* Bi2K8Te (Immm, no. 71): HSE calculated minimum direct band gap 0.69 eV, D_calc 3.07 g/cc, E_hull (compound itself excluded from the hull) 22 meV/atom